Calculated properties

Ba4ZnAl (P4/mmm)
functional: DFT (r2SCAN)
room-temperature resistivity: 45.8 μΩ-cm

NiCuGaAl (F4̄3m, No. 216)
functional: DFT (PBEsol)
room-temperature resistivity: 7.6 μΩ-cm

BaY₂Ag₃ (P4/mmm, No. 123)
functional: DFT (r2SCAN)
room-temperature resistivity: 29.4 μΩ-cm

Hf₂Zr₂N₃ (I4/mmm, No. 139)
functional: DFT (PBEsol)
room-temperature resistivity: 31.5 μΩ-cm

TiTa₃ (Cmcm, No. 63)
functional: DFT (r2SCAN)
remark: doubtful
room-temperature resistivity: 63.6 μΩ-cm

PtRh (R-3m)
functional: DFT (r2SCAN)
room-temperature resistivity: 8.0 μΩ-cm

TiAg₂Sb (P4/mmm, No. 123)
functional: DFT (PBEsol)
room-temperature resistivity: 22.1 μΩ-cm

YScHf (I4mm)
functional: DFT (r2SCAN)
remark: doubtful
room-temperature resistivity: 144.7 μΩ-cm

Ti₄C₃N (Cmmm, No. 65)
functional: DFT (PBEsol)
room-temperature resistivity: 12.7 μΩ-cm

V₄CN₃ (P2/m, No. 10)
functional: DFT (r2SCAN)
room-temperature resistivity: 36.6 μΩ-cm

Sc₃S₄ (I4/mmm, No. 139), +1.6% (100) biaxial strain, out-of-plane dimension fixed
functional: DFT (r2SCAN)
room-temperature resistivity: 31.1 μΩ-cm

TiW₂MoSi₈ (Pmmm, No. 47)
functional: DFT (r2SCAN)
room-temperature resistivity: 18.5 μΩ-cm

NbWAl (Fmm2, No. 42)
functional: DFT (PBEsol)
room-temperature resistivity: 33.8 μΩ-cm

Sr₂PtZnN (P4/mmm, No. 123)
functional: DFT (r2SCAN)
room-temperature resistivity: 15.6 μΩ-cm

LaNiZnGa (R3m)
functional: DFT (r2SCAN)
room-temperature resistivity: 87.6 μΩ-cm

PtCd₂ (Cmcm, No. 63)
functional: DFT (PBEsol)
room-temperature resistivity: 7.3 μΩ-cm

ZrTa₃B₄ (Pmm2, No. 25)
functional: DFT (r2SCAN)
room-temperature resistivity: 15.9 μΩ-cm

Hf₄CN₃ (P3̄m1, No. 164)
functional: DFT (r2SCAN)
room-temperature resistivity: 23.5 μΩ-cm

BaNi₃Li₂ (P6/mmm, No. 191)
functional: DFT (r2SCAN)
room-temperature resistivity: 30.9 μΩ-cm

YCuAg (Cmcm)
functional: DFT (r2SCAN)
room-temperature resistivity: 20.4 μΩ-cm

WTiC₂ (Amm2, No. 38)
functional: DFT (PBEsol)
room-temperature resistivity: 75.5 μΩ-cm

MoCu3 (P63/mmc), on the lattice of MoIr3
functional: DFT (r2SCAN)
room-temperature resistivity: 87.4 μΩ-cm

ScPd₂Cu (P4/mmm, No. 123)
functional: DFT (PBEsol)
room-temperature resistivity: 15.8 μΩ-cm

HfZrCSe (R3m, No. 160), fixed HfZrCS cell
functional: DFT (PBEsol)
remark: doubtful
room-temperature resistivity: 24.9 μΩ-cm